Simulation summary

dissociation of adsorbed CH3C(O)CHC(CH2)O into adsorbed CH3CCHC(CH2)O and O on Mo(321); rev-vdW-DF2 (remark: this method missed its lab check); energy barrier for the surface reaction from the adsorbed initial state: 0.65 eV
conversion of Ta(NH3)F3* to Ta(NH2)(HF)F2* on N-terminated ε-TaN(10-11); r2SCAN+rVV10//rev-vdW-DF2 (remark: the same calculation in rev-vdW-DF2 missed its lab check; the saddle has no imaginary mode on a rigid slab; a lower path, on which other bonds change too, may exist); energy barrier for the surface reaction from the adsorbed initial state: 2.15 eV
Al(CH3)2ClI(a) → Al(CH3)ClI(a) + CH3(a) at the Al-terminated Al3Ti(110) surface; optB88-vdW//rev-vdW-DF2 (remark: the same calculation in rev-vdW-DF2 missed its lab check; further bonds break past the saddle); energy barrier for the surface reaction from the adsorbed initial state: 1.08 eV
dissociation of adsorbed C2H5 into adsorbed CH3CH and H on Pt(111); r2SCAN+rVV10//rev-vdW-DF2 (remark: the same calculation in rev-vdW-DF2 missed its lab check); energy barrier for the surface reaction from the adsorbed initial state: 0.64 eV
CH3CHCH(ads) → CH3CCH(ads) + H(ads) on Ni-terminated δ-Ni2Si(100) (axes b < a < c); optB88-vdW//rev-vdW-DF2 (remark: the same calculation in rev-vdW-DF2 missed its lab check); energy barrier for the surface reaction from the adsorbed initial state: 1.16 eV
dissociation of adsorbed NH3 into adsorbed NH2 and H on Co(0001); r2SCAN+rVV10//rev-vdW-DF2 (remark: the same calculation in rev-vdW-DF2 missed its lab check); energy barrier for the surface reaction from the adsorbed initial state: 1.14 eV; ETS relative to the gas-phase reactant: 0.16 eV
H2(ads) → 2 H(ads) on Ir(111) covered with 5.8 CO nm⁻², A = 1.03 nm²; RPBE//rev-vdW-DF2 (remark: the saddle is mainly another motion than the bond's breaking); energy barrier for the surface reaction from the adsorbed initial state: 0.26 eV; reverse activation barrier from the separately adsorbed products: 0.80 eV; ETS relative to the gas-phase reactant: 0.31 eV
IrCl(CO)2* dissociation to Ir(CO)2* + Cl* on the IrAl(110) surface exposing both Al and Ir; rev-vdW-DF2 (remark: this method missed its lab check); energy barrier for the surface reaction from the adsorbed initial state: 0.32 eV
the reaction RuO(PhEt)* → RuO* + PhEt* on Ru(10-11), PhEt: ethylbenzene; r2SCAN+rVV10//rev-vdW-DF2 (remark: the same calculation in rev-vdW-DF2 missed its lab check); energy barrier for the surface reaction from the adsorbed initial state: 0.31 eV
dissociation of SiIOC(CH3)(CHC(CH3)(O))* into acac* and SiI* on Si-terminated NiSi2(111), acac: acetylacetonate; r2SCAN+rVV10//rev-vdW-DF2 (remark: the same calculation in rev-vdW-DF2 missed its lab check); energy barrier for the surface reaction from the adsorbed initial state: 1.35 eV
splitting of chemisorbed SiH2F into adsorbed SiHF and a hydrogen adatom on Si-terminated WSi2(112) with the tetragonal structure; RPBE//rev-vdW-DF2; energy barrier for the surface reaction from the adsorbed initial state: 0.62 eV
the reaction Ti(N(CH3)2)Cp(NH)* → Ti(N(CH3)2)(Cp)* + NH* on N/Ti-terminated TiN(100); r2SCAN+rVV10//rev-vdW-DF2 (remark: the same calculation in rev-vdW-DF2 missed its lab check); energy barrier for the surface reaction from the adsorbed initial state: 2.40 eV
dissociation of adsorbed CH3CH(CH3)NCH into adsorbed CH3CH(CH3)NC and H on Ni(111); optB88-vdW//rev-vdW-DF2 (remark: the same calculation in rev-vdW-DF2 missed its lab check); energy barrier for the surface reaction from the adsorbed initial state: 0.79 eV
reaction AlH(hfac)* → Al(hfac)* + H* on Al-terminated θ-CuAl2(001), hfac: hexafluoroacetylacetonate; rev-vdW-DF2 (remark: this method missed its lab check; the saddle has no imaginary mode on a rigid slab); energy barrier for the surface reaction from the adsorbed initial state: 1.02 eV
Ta(CO)2(a) → Ta(CO)(a) + CO(a) at the Si-terminated TaSi2(10-12) surface; rev-vdW-DF2 (remark: this method missed its lab check; the barrier may be too low, as DFT didn't follow the whole path); energy barrier for the surface reaction from the adsorbed initial state: 0.51 eV
CO* dissociation to C* and O* on Rh(111) at a precoverage of 9.9 CO nm⁻², A = 1.01 nm²; optB88-vdW//rev-vdW-DF2 (remark: the same calculation in rev-vdW-DF2 missed its lab check on clean surfaces' barriers); energy barrier for the surface reaction from the adsorbed initial state: 3.55 eV; reverse activation barrier from the separately adsorbed products: 1.85 eV; ETS relative to the gas-phase reactant: 2.06 eV; difference in gas-referenced transition-state energy between the covered and clean surfaces (covered − clean): 1.22 eV